{"formula": "amorphous HfO2 surface with 6.7 OH per nm², after dissociative adsorption Mo(cht)(CO)3 → Mo(cht)(CO)2* + CO", "case": "H2 adsorbed, 1.19 nm² supercell", "xc": "r2SCAN+rVV10", "remark": "not checked against measurements; one patch of a glass that a learned potential made; the precursor's own reaction is doubtful; the reference surface relaxed to a lower form", "molecular adsorption energy (negative if bound) [eV]": -0.11}
{"formula": "Cl-terminated α-cristobalite SiO2(101) (4.9 Cl/nm²)", "case": "RuO4 adsorbed, 1.63 nm² supercell", "xc": "optB88-vdW//r2SCAN+rVV10", "remark": "not checked against measurements", "molecular adsorption energy (negative if bound) [eV]": -0.43}